DFT results

Ti6InPb in P4/mmm by r2SCAN → density 6.83 g/cm3, cohesive energy of the solid 4.32 eV/atom, N(E_F) 0.67 per eV per atom
cinnabar-type HgSe by HSE06 → theoretical bandgap 1.42 eV; vs measured: HgSe (F-43m): band gap = 0.0 eV (zero-gap material)
Lu3MnC4 in Immm by r2SCAN → maximum atomic magnetic moment μ_max 2.83 Bohr magnetons, spontaneous magnetization 0.00 T, spin polarization ratio at the Fermi energy (absolute value) 0.0 %, energy of the lowest non-ferromagnetic order relative to the ferromagnetic state -58 meV per magnetic atom
SrSnN2 in I-42d by diffusion Monte Carlo on cohesion (with LDA's fixed nodes) → DMC cohesive energy 4.17 eV/atom